Crystal & Case & Method & Remark & log10 of the rate constant (s⁻¹) for reaction from the adsorbed state at 400 °C & log10 of the rate constant (s⁻¹) for reaction from the adsorbed state at 550 °C & log10 of the rate constant (s⁻¹) for reaction from the adsorbed state at 700 °C \\
\hline
clean InP(110) & reaction Ga(CH3)3(g) → Ga(CH3)2* + CH3* (dissociative adsorption; Ga(CH3)2 goes to the P atom and CH3 to the In atom) at two top atoms that face each other across a trough (bare In and bare P), 1.47 nm² cell & transition-state theory on rev-vdW-DF2//r2SCAN+rVV10 & r2SCAN+rVV10 missed its lab check on barriers & 11.9 & 12.0 & 12.1 \\